Computed values

the reaction Rh(EtCp)(cod)* + O* → Rh(cod)* + cyclo[C(CH2CH3)(O)CHCHCHCH]* on Rh(111) precovered with 7.6 O per nm², 1.57 nm² cell, cod: 1,5-cyclooctadiene / rev-vdW-DF2 (remark: the layer has a lower arrangement that the search missed; the barrier may be too high, as the path starts above the reactants' lowest state; the layer rearranges into a higher form than its reference, and a lower one may exist; the search may have missed a lower arrangement of the layer; the barrier may be too low, as DFT didn't follow the whole path; a lower path may have been missed; DFT didn't follow the whole path) / length of the breaking Rh-C bond in the transition state: 2.14 Å / forming C-O bond distance at the TS: 2.02 Å / transition-state imaginary-mode wavenumber with immobile slab atoms, sign dropped: 316 cm-1 / total net Bader charge of the adsorbed species in the TS geometry: 0.03 e / zero-point vibrational energy correction to the forward reaction barrier: -0.05 eV